HISS run on Au2GeSSe2 in Cmc2_1 finished: conduction-band effective mass = 0.74 m_e
DFT-r2SCAN run on Ga6PSb5 in Pmm2 finished: conduction-band effective mass = 0.03 m_e